Simulation summary

MACE-MPA-0 (machine-learned potential) predicts that the (100) facet of RhAl$_{8}$ intermetallic [#139] (16.8 Å film) has a γ$_{surf}$ of 0.9 J/m².
PET-OMat-S+D3(BJ) (machine-learned potential) gives the (311) facet of fluorite calcium difluoride (6.5 Å film) a γ$_{surf}$ of 1.0 J/m². In the lab, CaF2 (Fm-3m) shows a surface energy of 0.45 J/m² (experimental).
HISS gives the (11-20) facet of C$_{2}$SeSnV$_{4}$ [#187] (6.2 Å film) (remark: doubtful: it includes the strain energy of another functional's geometry) a γ$_{surf}$ of 1.8 J/m².
PBEsol gives the (110) facet of Ta$_{4}$W$_{4}$Mo$_{3}$ intermetallic [#12] (8.9 Å film) a γ$_{surf}$ of 3.4 J/m².
HSE06 gives the (100) facet of CaNi$_{2}$In$_{2}$ intermetallic [#139] (4.3 Å film) (remark: doubtful: it includes the strain energy of another functional's geometry) a γ$_{surf}$ of 0.9 J/m².
PBEsol predicts that the (010) facet of Cl$_{2}$F$_{4}$Rb$_{2}$W [#12] (6.2 Å film) has a γ$_{surf}$ of 0.3 J/m².
SevenNet-0 (machine-learned potential) predicts that the (0001) facet of Mn$_{2}$PtNi$_{9}$ intermetallic [#164] (6.1 Å film) has a γ$_{surf}$ of 1.5 J/m².
optB86b-vdW predicts that the (110) facet of WMoSi$_{2}$ (tungsten molybdenum silicide) [#99] (11.2 Å film) (remark: doubtful: it includes the strain energy of another functional's geometry) has a γ$_{surf}$ of 2.5 J/m².
HSE06 gives the (110) facet of Mg$_{8}$Pt$_{2}$Bi$_{3}$ intermetallic [#65] (15.3 Å film) (remark: doubtful: it includes the strain energy of another functional's geometry) a γ$_{surf}$ of 0.6 J/m².
SevenNet-0 (machine-learned potential) predicts that the (010) facet of In$_{2}$MnZr$_{2}$S$_{6}$ (indium manganese zirconium sulfide) [#12] (10.9 Å film) (remark: not the ground state) has a γ$_{surf}$ of 0.6 J/m².
HSE06 predicts that the (11-20) facet of AsC$_{2}$Hf$_{4}$Te [#187] (8.6 Å film) (remark: doubtful: it includes the strain energy of another functional's geometry) has a γ$_{surf}$ of 2.0 J/m².
PBEsol gives the (001) facet of Ta$_{3}$Mo intermetallic [#129] (13.0 Å film) a γ$_{surf}$ of 3.0 J/m².